When the sodium silver sulfide NaAgS [P4/nmm] is calculated with revTPSS, the direction-averaged hole mass m$_{h}$ (harmonic mean) is 0.283 mₑ. When the scandium indium sulfide ScInS$_{2}$ [R-3m] is calculated with WC (remark: doubtful: the gap is so narrow that the bands may be inverted), the direction-averaged hole mass m$_{h}$ (harmonic mean) is 0.250 mₑ. We ran rSCAN on the potassium sodium lead oxide K$_{2}$Na$_{2}$PbO$_{4}$ [C2/m] (remark: doubtful) and found that its direction-averaged hole mass m$_{h}$ (harmonic mean) is 2.436 mₑ. When PdGeS$_{2}$Se [C2/m] is calculated with r2SCAN+rVV10, the direction-averaged hole mass m$_{h}$ (harmonic mean) is 1.335 mₑ and the Γ-point frequency of the computational cell's topmost phonon branch is 414.5 cm-1. When Sb$_{2}$Se$_{2}$BrCl [Cm] is calculated with r2SCAN+D3(BJ)-ATM, the direction-averaged hole mass m$_{h}$ (harmonic mean) is 0.911 mₑ and the SbSeCl–SbSeBr mixing energy (P63mc endmembers as reference) is 1.302 meV atom⁻¹. When the magnesium hafnium oxide MgHfO$_{3}$ [R-3] is calculated with r²SCAN (remark: doubtful), the direction-averaged hole mass m$_{h}$ (harmonic mean) is 2.159 mₑ. When ScSb$_{3}$Se$_{4}$S$_{2}$ [Pm] is calculated with HSE06+D3(BJ), the direction-averaged hole mass m$_{h}$ (harmonic mean) is 0.228 mₑ and the Γ-point frequency of the computational cell's topmost phonon branch is 299.3 cm-1. When MgSiF$_{6}$ [Fm-3m] is calculated with r²SCAN (remark: doubtful), the direction-averaged hole mass m$_{h}$ (harmonic mean) is 2.786 mₑ. When Ca$_{4}$B$_{2}$O$_{6}$BrCl [P3m1] is calculated with GGA-PBEsol, the direction-averaged hole mass m$_{h}$ (harmonic mean) is 1.315 mₑ, the modulus of rigidity (Hill average) is 30.03 GPa, the Young's modulus E in the Hill approximation is 78.02 GPa, the C$_{11}$ is 147.5 GPa and the C$_{12}$ is 54.00 GPa. We ran r2SCAN+D3(BJ) on Tl$_{4}$O$_{4}$Cl$_{2}$IBr [Fmm2] (remark: doubtful) and found that its direction-averaged hole mass m$_{h}$ (harmonic mean) is 0.855 mₑ. When CdZnSnSe4 [I-4] is calculated with r2SCAN+D3(BJ), the direction-averaged hole mass m$_{h}$ (harmonic mean) is 0.311 mₑ. When Cu2B2STeSe2 [#5] is calculated with r2SCAN+D3(BJ), the direction-averaged hole mass m$_{h}$ (harmonic mean) is 0.288 mₑ. When the sodium thallium cadmium telluride NaTlCdTe$_{2}$ [C2/m] is calculated with HLE16, the direction-averaged hole mass m$_{h}$ (harmonic mean) is 0.843 mₑ. When the rubidium sodium tantalum selenide RbNa$_{2}$TaSe$_{4}$ [I-42m] is calculated with GGA-PBEsol, the direction-averaged hole mass m$_{h}$ (harmonic mean) is 1.016 mₑ, the C$_{11}$ is 39.77 GPa, the C$_{12}$ is 15.35 GPa, the C$_{13}$ is 11.48 GPa and the C$_{33}$ is 21.80 GPa. When LiInO2 [P3m1] is calculated with mTASK (remark: doubtful), the direction-averaged hole mass m$_{h}$ (harmonic mean) is 1.298 mₑ. We ran GGA-PBEsol on the magnesium beryllium zinc selenide MgBeZn$_{4}$Se$_{6}$ [P3m1] and found that its direction-averaged hole mass m$_{h}$ (harmonic mean) is 0.325 mₑ, its modulus of rigidity (Hill average) is 26.65 GPa, its Young's modulus E in the Hill approximation is 70.09 GPa, its C$_{11}$ is 103.8 GPa and its C$_{12}$ is 44.20 GPa. We ran r²SCAN on Ba$_{2}$AuO$_{2}$F [R-3m] (remark: doubtful) and found that its direction-averaged hole mass m$_{h}$ (harmonic mean) is 4.090 mₑ. When Ca$_{4}$MgZnP$_{2}$As$_{2}$ [Cm] is calculated with GGA-PBEsol, the direction-averaged hole mass m$_{h}$ (harmonic mean) is 0.457 mₑ, the modulus of rigidity (Hill average) is 33.30 GPa, the Young's modulus E in the Hill approximation is 82.50 GPa, the Γ-point frequency of the computational cell's topmost phonon branch is 369.6 cm-1, the Ca$_{2}$MgPAs–Ca$_{2}$ZnPAs mixing energy (Cmc21 endmembers as reference) is 4.277 meV atom⁻¹ and the VRH Poisson's ratio is 0.239. When the beryllium lithium vanadium oxide BeLiVO$_{4}$ [I-4] is calculated with DFT-LDA (remark: doubtful), the direction-averaged hole mass m$_{h}$ (harmonic mean) is 4.833 mₑ. We ran r²SCAN on Rb2ThAu2Se4 [C2/m] (remark: doubtful) and found that its direction-averaged hole mass m$_{h}$ (harmonic mean) is 0.402 mₑ. When the lithium barium arsenide Li$_{4}$BaAs$_{2}$ [R-3m] is calculated with TASK, the direction-averaged hole mass m$_{h}$ (harmonic mean) is 0.496 mₑ. When Ti$_{2}$Si$_{3}$C$_{5}$ [I-4m2] is calculated with DFT-LDA (remark: doubtful: the gap is so narrow that the bands may be inverted), the direction-averaged hole mass m$_{h}$ (harmonic mean) is 0.682 mₑ. When YScInGaN$_{4}$ [Pm] is calculated with r2SCAN+D3(BJ), the direction-averaged hole mass m$_{h}$ (harmonic mean) is 1.186 mₑ, the Γ-point frequency of the computational cell's topmost phonon branch is 644.0 cm-1 and the Sc$_{2}$InGaN$_{4}$–Y$_{2}$InGaN$_{4}$ mixing energy (Amm2 endmembers as reference) is 14.26 meV atom⁻¹. When Cs2Rb3AgO2Te [Pmm2] is calculated with r²SCAN (remark: doubtful), the direction-averaged hole mass m$_{h}$ (harmonic mean) is 1.929 mₑ.